compound  space group  system  method  remark  binding energy of the solute–vacancy pair (positive values mean binding) [eV]
RhAl  Pm-3m  Mo migration by the vacancy mechanism, on Al's site, paired with a vacancy of Al  r2SCAN  not checked against measurements  0.06